First-principles data

When a Ga atom (bonded to 4 O; 2.49 Å from the defect) at interstitial H (charge -1; as H on metal; nearest metals Ga at 1.7 Å, Zn at 1.8 Å, Ga at 2.5 Å, In at 2.9 Å and In at 3.2 Å) in a-InGaZnO₄ (cooling rate 3 K/ps) is calculated with r²SCAN (remark: such values missed their lab check; a learned potential made the glass; usually not the lowest form at this charge), the quadrupole interaction constant C_Q of the ⁷¹Ga nucleus is -19.2 MHz and the ηQ is 0.34.

We ran r²SCAN on a Ga atom (bonded to 5 O at 1.85 to 2.09 Å) in amorphous-phase Ga₂O₃ (melt-quench model no. 4, without defects) (remark: such values missed their lab check; a learned potential made the glass; the sign means little, as η is near 1) and found that its quadrupole interaction constant C_Q of the ⁷¹Ga nucleus is -9.1 MHz and its ηQ is 0.96.

We ran HSE06 on r2SCAN geometries on a Ga atom (bonded to 5 O; 3.62 Å from the defect) at an O vacancy (charge +2; the missing O was bonded to 3 In; nearest metals In at 2.6 Å, In at 2.6 Å, In at 2.7 Å, In at 3.1 Å and In at 3.5 Å) in amorphous In-Ga-Zn-O (In:Ga:Zn = 3:1:1) (remark: such values missed their lab check; a learned potential made the glass) and found that its quadrupole interaction constant C_Q of the ⁷¹Ga nucleus is -6.1 MHz.

We ran LAK on r2SCAN geometries on a Ga atom (bonded to 4 O; 2.87 Å from the defect) at interstitial H (charge +1; as a hydroxyl; nearest metals Zn at 2.4 Å, In at 2.5 Å, In at 2.8 Å, Ga at 2.9 Å and Zn at 2.9 Å) in amorphous In-Ga-Zn-O (In:Ga:Zn = 1:3:2) (remark: such values missed their lab check; a learned potential made the glass) and found that its quadrupole interaction constant C_Q of the ⁷¹Ga nucleus is 33.1 MHz.

When a Ga atom (bonded to 4 O; 3.43 Å from the defect) at interstitial H (charge +1; as a hydroxyl; nearest metals Zn at 2.5 Å, Zn at 2.7 Å, In at 2.7 Å, Zn at 2.7 Å and Ga at 2.8 Å) in amorphous In-Ga-Zn-O (In:Ga:Zn = 1:3:6) is calculated with HSE06 on r2SCAN geometries (remark: such values missed their lab check; a learned potential made the glass; includes a lasting rearrangement of the glass), the quadrupole interaction constant C_Q of the ⁷¹Ga nucleus is 21.5 MHz.

When a Ga atom (bonded to 4 O; 2.50 Å from the defect) at an O vacancy holding one H (charge -1; as H on metal; the missing O was bonded to 1 In, 1 Ga and 1 Zn; nearest metals Zn at 1.8 Å, In at 1.8 Å, In at 2.8 Å, In at 2.9 Å and Ga at 3.1 Å) in amorphous In-Ga-Zn oxide (In:Ga:Zn = 4:2:3) is calculated with LAK on r2SCAN geometries (remark: such values missed their lab check; a learned potential made the glass; metals trap two of the electrons, and in HSE06 such forms are almost never as stable as charge +1; the sign means little, as η is near 1), the quadrupole interaction constant C_Q of the ⁷¹Ga nucleus is 14.7 MHz.

When a Ga atom (bonded to 4 O at 1.83 to 1.89 Å) (the lower in coupling of 2 such) in amorphous In-Ga-Zn-O (In:Ga:Zn = 1:2:1) (melt-quench model no. 2, without defects) is calculated with HSE06 on r2SCAN geometries (remark: such values missed their lab check; a learned potential made the glass), the quadrupole interaction constant C_Q of the ⁷¹Ga nucleus is -19.0 MHz.